## Ti at the Σ5 (001) twist grain boundary in bcc Mo, substituting for Mo 1.7 Å from the boundary plane, one solute atom per 0.99 nm²
r2SCAN results
remark: this method missed its lab check
energy change on moving the solute from a substitutional site in bulk Mo to the segregation site: 0.24 eV